Calculated properties

Calculations on the band of the bend of OH bonded to In and Si (one mode per cell) at the reacting site after the step In-O-H* + HfCl4 → In-O-HfCl3* + HCl (earlier: InMe3 binds at O-H and loses Me as CH4, then H2O replaces the grafted group's Me with OH, releasing CH4 (twice)) on Q³ α-cristobalite SiO2(101) surface (4.9 SiOH nm⁻²) (cell area 1.6 nm²) with rev-vdW-DF2 (remark: not checked against measurements; the product may have lower forms) yield an infrared intensity I⊥ (per cell, field perpendicular to the surface plane) of 49 km/mol.